Calculations on BeSnP2 [I-42d] with r²SCAN+rVV10 yield a B0 of 81 GPa.

With DFT-r2SCAN, we obtain for SrSiN2 [P21/c] a B0 of 110 GPa.